Computed values

At the LDA (VWN) level, a 2D sheet of Janus SnSSe in P3m1 (1 layer) (remark: doubtful: it includes the strain energy of another functional's geometry) shows a cleaving energy of 0.20 J m-2.